compound  case  method  remark  S 2p3/2 core-level shift (CLS) referenced to S bonded to H and C in gas-phase C2H5SH [eV]  initial-state part of the S 2p3/2 shift (relative to S bonded to H and C in gaseous EtSH) [eV]  final-state (screening) part of the S 2p3/2 shift (relative to S bonded to H and C in gaseous EtSH) [eV]
hydroxylated wurtzite-phase ZnO(101̄0) carrying 3.0 terminal and 3.0 bridging OH with 3.0 co-adsorbed H₂O per nm²  S atom (in C2H5S; bonded to C, and to Zn of the surface; accepting 2 H bonds from O) of reacted EtSH (split into C2H5S (on Zn) and H2O (with OH from the slab, with no bond to the surface)), surface coverage 0.75 nm⁻²  r²SCAN ΔSCF on r²SCAN+rVV10 geometries  not checked against measurements; other products may be lower  -2.98  -0.89  -2.09